Crystal; Space group; Theory; Remark; ω_max(Γ) [cm^-1]
La2NiP2; I4/mmm; DFT-PBEsol; without LO-TO splitting; 426